DFT results

| Compound | Method | Interfacial cleavage energy [J m⁻²] | Work of adhesion W_ad (at most 2γ_metal) [J m⁻²] | Angle of contact [degrees] | Interface spacing [angstrom] |
|---|---|---|---|---|---|
| Cu(111) on MoC(10−10) (tungsten carbide structure) | r2SCAN+rVV10 | 3.70 | 3.70 | 6 | 1.66 |